## monoclinic hafnium dioxide (space group P2₁/c), (Si_Hf + La_Hf) complex, charge 0, spin 1/2, about C1 symmetry, nucleus: Hf with 7 O at 2.01 to 2.33 Å, 2.11 Å from the atom with the most spin
HSE06 results
remark: a lower, rearranged state exists; the isotropic part lacks core polarization
principal component of A(¹⁷⁷Hf) with the smallest absolute value: -10.5 MHz
¹⁷⁷Hf principal hyperfine coupling constant (middle by magnitude): -11.8 MHz
¹⁷⁷Hf principal hyperfine coupling constant (largest in magnitude): -12.6 MHz